Calculated properties

Formula	System	Method	Remark	Isotropic ¹⁷O hyperfine coupling a [MHz]	Axial ¹⁷O hyperfine coupling b (A∥ = a + 2b) [MHz]	Quadrupole coupling eQVzz/h of ¹⁷O [MHz]	Net spin on the atom (in its Voronoi cell) [electrons]
m-hafnium oxide	Ba_Hf–F_i pair, charge 0, spin 1/2, about C1 symmetry, nucleus: O with 2 Hf at 2.08 to 2.23 Å, 1 O at 2.33 Å and 1 Ba at 2.43 Å, with the most spin	DD-PBE0 on HSE06 geometries	a lower, rearranged state exists	-49.2	-111	-12.3	0.712
theta-alumina	Mg_Al–Mg_Al pair, charge +1, spin 3/2, on the Al site with 4 O at a mean 1.77 Å and the Al site with 6 O at a mean 1.93 Å, about C1 symmetry, nucleus: O with 2 Al at 1.82 to 1.92 Å and 1 Mg at 1.93 Å, 2.97 Å from the atom with the most spin	DD-PBE0 on HSE06 geometries	-	-24.4	-35.7	-10.7	0.670